Computed values

r2SCAN gives the (0 0 1) SrCaF surface (P4/nmm, No. 129) a surface energy σ of 0.47 J m-2.
r2SCAN+rVV10 gives the (11-23) surface of Ag2MgTe2 (R-3m) a surface energy σ of 0.57 J m-2.
r2SCAN+rVV10 gives ordered Sr0.5Ca0.5In2SbAs(001) (P21/m, No. 11) a surface energy σ of 0.47 J m-2.
r2SCAN gives the (210) surface of ZnSnP2 (Pna21) (remark: may be polar) a surface energy σ of 0.78 J m-2.